We ran DFT (r2SCAN) on a (010) slab of Ba$_{3}$P$_{4}$ (space group Fdd2) (thickness t = 4.6 Å) and found that its nearest-neighbor distance averaged over all atoms is 2.629 Å, its vertical distance between the film's topmost and bottommost nuclei is 2.979 Å and its minimum nearest-neighbour distance is 2.256 Å.
We ran SevenNet-0 (machine-learned potential) on SnCuO$_{2}$ (space group P4mm) (remark: doubtful: it includes the strain energy of another functional's geometry) and found that its formation energy from the elements is -0.90 eV/atom.
When the point defect Ga$_\text{Si}$ in beta-Si$_{3}$N$_{4}$ (Ga doping level: 8.33%) is calculated with DFT-PBE (remark: doubtful: the moment doesn't fit the electron count, so bands are partly filled on this k-mesh), the net μ$_{spin}$ per cell is 0.739 μ_B and the largest on-site spin moment is 0.074 μ_B.
We ran DFT-PBEsol on Sr$_{2}$HgSn (space group I4/mmm) and found that its atomic volume is 31.3 Å³ per atom.
We ran DFT-PBE on a (010) slab of AlNbO$_{4}$ (space group Pbcn) (thickness t = 16.9 Å) and found that its valence band maximum below the vacuum level is 6.77 eV.
When Zn$_{3}$SSe$_{2}$ (space group Cmc2$_{1}$) is calculated with DFT (LDA) (remark: doubtful: it includes the strain energy of another functional's geometry), the formation energy from the elements is -0.72 eV/atom.
When TaW$_{3}$Si$_{8}$ (space group P4/mmm) is calculated with LAK, the mean density of states in a window of roughly ±0.4 eV centred on E$_{F}$ is 0.203 states/eV per atom.
As measured, InAs (F-43m) has an ionisation energy of 5.42 eV. We ran r²SCAN+rVV10 on a (10$\bar{1}$0) slab of 2H-InAs (thickness t = 7.4 Å) and found that its valence band maximum below the vacuum level is 5.16 eV.